First-principles data

Q: What does HSE06 hybrid DFT give for a neutral indium-on-vanadium antisite (3-fold site) in hexagonal V3InC2 (P6_3/mmc, #194) (48-atom supercell)?
A: The electronic DOS in a window of about ±0.4 eV centered on the Fermi energy is 0.405 states/eV per atom.

Q: What does HSE06 hybrid DFT give for triclinic In4Al4As5PSb2 (P1, #1)?
A: The ΔE_f is -0.41 eV per atom.

Q: What does r2SCAN meta-GGA give for rhombohedral Ir2CoAl4(0001) (R-3m, #166) (6.6 Å thick film)?
A: The E_surf is 1.67 J/m².

Task: estimate the SevenNet-0 (machine-learned potential) result for strontium on the yttrium site (site 3 of 3) in monoclinic LaY5Sb6 (C2/m, #12) (1 in every 15 substituted).
Answer: substitutional energy 0.58 eV

Q: What does HSE06 hybrid DFT give for lithium on the vanadium site in tetragonal zircon bismuth vanadium tetraoxide (I4_1/amd, #141) (25% Li doping)?
A: The calculated widest band gap in the vicinity of the Fermi level is 1.905 eV and the calculated ε(lowest unoccupied) − ε(highest occupied) is 1.905 eV.

Q: What does DFT (PBEsol) give for monoclinic VMo2(0 0 1) (C2/m, #12) (4.4 Å thick film)?
A: The vacuum work function is 4.60 eV.

Q: What does r2SCAN meta-GGA give for monoclinic ZrTi2Al5 (C2/m, #12)?
A: The electronic DOS in a window of about ±0.4 eV centered on the Fermi energy is 0.483 states/eV per atom.

Task: estimate the TM result for a neutral calcium interstitial in tetragonal CaPt3P (I4mm, #107) (25-atom supercell, elemental reference states) (remark: doubtful: it includes the strain energy of another functional's geometry).
Answer: energy of formation 2.63 eV

Q: What does BEEF-vdW give for tetragonal ordered Ta2Ge0.5Si0.5(1 0 1) (P4/mcc, #124) (3.9 Å thick film)?
A: The vacuum work function is 4.42 eV.

Task: estimate the PET-OMat-S (machine-learned potential) result for hexagonal Hf6PtTe2 (P-62m, #189).
Answer: stiffness matrix element C44 56.02 GPa, Poisson's ratio (Voigt–Reuss–Hill average) 0.390, polycrystalline longitudinal elastic wave velocity v_l 3.391 km/s, polycrystalline transverse sound velocity 1.441 km/s and elastic Debye temperature θ_D 174.7 K

Q: What does MACE-MPA-0 (machine-learned potential) give for rhombohedral Ni3Au2In2 (R-3m, #166)?
A: The G_VRH is 25.63 GPa, the E_VRH is 71.48 GPa, the stiffness matrix element C11 is 166.9 GPa, the stiffness matrix element C12 is 119.2 GPa, the stiffness matrix element C13 is 73.00 GPa and the stiffness matrix element C33 is 161.3 GPa.

Task: estimate the DFT-LDA result for trigonal Sn5Ge3Si4 (P3m1, #156) (remark: doubtful: it includes the strain energy of another functional's geometry).
Answer: ΔE_f 0.14 eV per atom

Task: estimate the DFT (PBEsol) result for a neutral H interstitial in Sc4Pt3Ag (R-3m) (32-atom cell).
Answer: electronic DOS in a window of about ±0.4 eV centered on the Fermi energy 0.682 states/eV per atom

Q: What does r2SCAN meta-GGA give for lead on the indium site (site 4 of 5) in trigonal In5GaTe4Se2 (P3m1, #156) (1 in every 15 substituted)?
A: The electronic DOS in a window of about ±0.4 eV centered on the Fermi energy is 0.401 states/eV per atom.

Q: What does HSE06 hybrid DFT give for monoclinic SrCrF5 (C2/c, #15)?
A: The calculated widest band gap in the vicinity of the Fermi level is 4.541 eV, the calculated ε(lowest unoccupied) − ε(highest occupied) is 4.541 eV and the highest spin moment of any atom is 2.549 μB.

Q: What does HSE06 hybrid DFT give for monoclinic ZrV6Fe2 (C2/m, #12) (remark: doubtful: it includes the strain energy of another functional's geometry)?
A: The ΔE_f is 0.19 eV per atom.

Task: estimate the HSE06 hybrid DFT result for bismuth on the zinc site in orthorhombic Hg3ZnS2Se2 (Cmm2, #35) (1 in every 4 substituted) (remark: doubtful: it includes the strain energy of another functional's geometry).
Answer: substitutional energy 2.50 eV

Task: estimate the r2SCAN meta-GGA result for the (010) surface of Sc2CoSiGe (C2/m) (7.8 Å film).
Answer: electronic DOS in a window of about ±0.2 eV centered on the Fermi energy 0.843 states/eV per atom

Task: estimate the r2SCAN+D3(BJ) result for a sheet of monoclinic HfSSe (Cm, #8) (1L).
Answer: cleaving energy 0.33 J/m²

Q: What does mBEEF give for antimony on the phosphorus site (next to 1 Nb and 5 Ta) in monoclinic ordered Ta0.5Nb0.5P (Pc, #7) (1 in every 16 substituted)?
A: The calculated ε(lowest unoccupied) − ε(highest occupied) is 0.000 eV.

Task: estimate the DFT (PBEsol) result for Ag substituting for Pd (next to 12 Cu) in Pd3Cu7 (P-1) (1 in 9).
Answer: substitutional energy 0.56 eV

Task: estimate the r2SCAN meta-GGA result for tetragonal Mg12Zn2AlGa (P4/mmm, #123).
Answer: volume 20.0 Å³ per atom

Task: estimate the DFT (PBEsol) result for a neutral sulfur-on-phosphorus antisite in orthorhombic RbPS3 (Immm, #71) (40-atom supercell).
Answer: calculated widest band gap in the vicinity of the Fermi level 0.916 eV and calculated ε(lowest unoccupied) − ε(highest occupied) 0.230 eV

Task: estimate the r2SCAN+rVV10 result for the (0001) surface of Au6CuSn12 (R-3) (7.6 Å film).
Answer: electronic DOS in a window of about ±0.2 eV centered on the Fermi energy 0.407 states/eV per atom